According to r2SCAN+rVV10, NaSnP [R3m] has a formation energy ΔE_cp relative to the most competing phases of 26 meV atom⁻¹.
According to r²SCAN, CaHgPb6 [Fm-3m] has a formation energy ΔE_cp relative to the most competing phases of 38 meV atom⁻¹ and an electronic DOS g(E_F) of 0.32 per eV per atom.
At the r2SCAN+rVV10 level, Na2LuInO4 [R-3m] shows a formation energy ΔE_cp relative to the most competing phases of 4 meV atom⁻¹.
At the r2SCAN+rVV10 level, Hf2SnGeTe2 [P-4m2] shows a formation energy ΔE_cp relative to the most competing phases of 35 meV atom⁻¹ and an electronic DOS g(E_F) of 0.13 per eV per atom.
At the r2SCAN+rVV10 level, Cs2AuScI6 [P4/mmm] shows a formation energy ΔE_cp relative to the most competing phases of 106 meV atom⁻¹.
At the r2SCAN+rVV10 level, alpha-PbSnF4 shows a formation energy ΔE_cp relative to the most competing phases of -6 meV atom⁻¹.
At the r²SCAN level, Sr2Pt [Fm-3m] shows a formation energy ΔE_cp relative to the most competing phases of -2 meV atom⁻¹ and an electronic DOS g(E_F) of 0.10 per eV per atom.
At the r2SCAN+rVV10 level, K3P4F3 [P2/m] shows a formation energy ΔE_cp relative to the most competing phases of 59 meV atom⁻¹.
According to r2SCAN+rVV10, SeO2 [P212121] has a formation energy ΔE_cp relative to the most competing phases of 20 meV atom⁻¹.
According to r²SCAN, IrPS [Pmn21] has a formation energy ΔE_cp relative to the most competing phases of 36 meV atom⁻¹ and an E_coh per atom of 5.33 eV atom⁻¹.
At the r²SCAN level, LiTbMo2O8 [C2] shows a formation energy ΔE_cp relative to the most competing phases of -4 meV atom⁻¹.
According to r²SCAN, CaCu5-type ThFe5 has a formation energy ΔE_cp relative to the most competing phases of 17 meV atom⁻¹ and an electronic DOS g(E_F) of 0.70 per eV per atom.
According to r²SCAN, YB6 [P4/mmm] has a formation energy ΔE_cp relative to the most competing phases of 14 meV atom⁻¹ and an electronic DOS g(E_F) of 0.11 per eV per atom.
At the r2SCAN+rVV10 level, Hg2AlF5·2H2O [I4cm] shows a formation energy ΔE_cp relative to the most competing phases of -13 meV atom⁻¹.
At the r²SCAN level, Na2Sr2Ti4VSi2O16(PO4) [C2] shows a formation energy ΔE_cp relative to the most competing phases of 23 meV atom⁻¹.
At the r2SCAN+rVV10 level, Al5AsO9 [Cmc21] shows a formation energy ΔE_cp relative to the most competing phases of 40 meV atom⁻¹.